Calculated properties

Formula & System & Method & Remark & Result \\
\hline
Ta(NH₂)Cl₅* + H* → Ta(NH₂)Cl₄* + HCl* on the N-terminated ε-TaN(10-11) surface & - & harmonic transition-state theory on RPBE//rev-vdW-DF2 & only an estimate, as no saddle converged; a reactant or product has no intact minimum & base-10 logarithm of the per-site forward rate constant in s⁻¹ at 200 °C and unit coverages -23.7; base-10 logarithm of the per-site forward rate constant in s⁻¹ at 300 °C and unit coverages -17.2; base-10 logarithm of the per-site forward rate constant in s⁻¹ at 400 °C and unit coverages -12.6 \\
otherwise H-covered Si(001)-(2×1) with SB steps (nonrebonded) & reaction Ge2H6(g) → Ge2H5* + H* (dissociative adsorption) at two neighbouring atoms of a step's edge (bare Si and bare Si), lateral cell area of 4.73 nm² & rev-vdW-DF2//r2SCAN+rVV10 & not checked against measurements & reactant adsorption energy (negative if bound) -0.54 eV; ΔE_rxn from the separated reactants to the product -2.61 eV \\
[Ru(C₂H₂N₃)(H₂O)₅]⁺ dissolved in water & octahedral, singlet, ligand bound by 1 ring N; ligand, in any protonation state: 1,2,4-triazole & B3LYP-D4/C-PCM with no outer waters & - & harmonic wavenumber of the highest-frequency mode 3816 cm^-1 \\
beta-ditantalum hydride & - & rev-vdW-DF2 & not checked against measurements & harmonic-phonon reaction enthalpy for formation from solid Ta and H₂ gas (298 K, 1 bar) -0.130 eV per atom \\
a Si vacancy near the interface of pseudomorphic Si0.75Ge0.25 on Si(001) & 3.4 Å into the Si from interface 1, at a site bonded to 4 Si & HSE06 & one site in one model & net magnetic moment (spin only) in charge state +2 0.00 Bohr magnetons; closest Si–Si distance across the vacancy at charge +2 3.88 Å \\
bare Ru(0001) & reaction [C5H9O2]* + Ru(tmm)(CO)3 → [C5H9O2]Ru(tmm)(CO)2* + CO (Ru(tmm)(CO)3 = tricarbonyl(trimethylenemethane)ruthenium) at a full inhibitor layer of pivalic acid (bound by tBuCOOH → C5H9O2* + ½ H2; 3.8 per nm²), less one molecule per cell,, 1.57 nm² cell, gas at 10 Pa & transition-state theory on r2SCAN+rVV10 & not checked against measurements; from a constrained structure, not a true saddle; the products lie above the transition state; the separated products may be too high; with estimated vibrations & log10 of the net rate per site in s⁻¹ at 150 °C, ignoring competing reactions -8.0; log10 of the net rate per site in s⁻¹ at 250 °C, ignoring competing reactions -6.4; log10 of the net rate per site in s⁻¹ at 350 °C, ignoring competing reactions -5.3 \\
Au(111) with 0.9 F per nm² on its terrace & etch step *Au + *F → AuF(g) (the Au is an adatom, and takes F from the terrace), 1.16 nm² cell & r2SCAN+rVV10 & - & interatomic Au-F distance in the activated complex (bond made by the reaction) 2.70 Å; Au-F interatomic distance at the saddle point, shorter of two bonds the reaction breaks 2.20 Å; Au-F distance at the transition state, a bond that the reaction breaks, longer of two 2.71 Å; lower bound on the imaginary frequency of the transition state 79 cm^-1 \\
fcc Ir Σ11 (113)[1-10] symmetric tilt grain boundary containing W solute & A = 0.86 nm² per solute & r2SCAN & this method missed its lab check & segregation energy at the most stable site, relative to a substitutional site in bulk Ir (negative = favorable segregation) -0.05 eV \\